Computed values

The (100) face of In$_2$GaNAs$_2$ [Imm2, no. 44] (3.8 Å thick layer) was studied in GGA-PBEsol, where its electron affinity equals 3.86 eV.
Within GGA-PBEsol, a neutral vacant Zr site in rock-salt ZrN (in the zirconium-rich limit, using a cell of 32 atoms) is found to have a ΔE$_f$ of 3.64 eV.
Within r²SCAN, the (110) surface of Ba2PtH6 [Cmce] (5.4 Å film) is found to have an ionization energy of 3.81 eV.
The (110) surface of AlN [F-43m] (4.7 Å film) was studied in PBE0@PBE, where its electron affinity equals 2.95 eV. In experiments on AlN (wurtzite, P63mc), the electron affinity is 1.9 eV (298 K).
A two-dimensional crystal of MoSSe [P$\bar{3}$m1, no. 164] (number of layers: 2) was studied in HSE06@PBE, where its computed lowest direct bandgap equals 2.279 eV.
Within r²SCAN, a neutral vacant Fe site in spinel FeCr$_2$O$_4$ (28 atoms/cell) (remark: doubtful) is found to have a density of states within about 0.4 eV of the Fermi energy of 0.179 states/eV per atom and a spin polarization ratio near the Fermi energy of 100 %.
Cd$_2$Zn$_2$Se$_3$S [Fmm2, no. 42] was studied in GGA-PBEsol, where its m$_e$* equals 0.08 m₀.
The (010) face of Al$_5$P$_2$As$_2$Sb [Imm2, no. 44] (8.1 Å thick layer) was studied in GGA-PBEsol, where its ionization energy equals 4.94 eV.
Within GGA-PBE, Fe$_7$Co$_5$NiPt [Amm2, no. 38] (remark: doubtful: the cell and its end members may not have kept one structure) is found to have a formation energy referenced to the Cmmm phases of Fe$_7$Co$_5$Ni$_2$ and Fe$_7$Co$_5$Pt$_2$ of 3.815 meV per atom.
A neutral vacant O site in GeO$_2$ [P4$_3$2$_1$2, no. 96] (in the oxygen-rich limit, using a cell of 24 atoms) was studied in PBEsol+D3 (remark: doubtful: it includes the strain energy of another functional's geometry), where its ΔE$_f$ equals 2.94 eV.
Within rSCAN, TaTe$_2$ [P6$_3$/mmc, no. 194] (remark: doubtful: it includes the strain energy of another functional's geometry) is found to have a formation enthalpy of -0.38 eV atom⁻¹.
MgMn$_2$Ir [Ama2, no. 40] was studied in GGA-PBE (remark: not the ground state; doubtful), where its formation enthalpy equals 0.03 eV atom⁻¹.